Calculations on PtZnGe in Pnma with r2SCAN meta-GGA yield a ρ_calc of 11.62 g/cm3, an energy above the lowest-energy combination of other phases of 87 meV atom⁻¹, an E_coh per atom of 4.02 eV/atom and an electronic DOS g(EF) of 0.23 per eV per atom.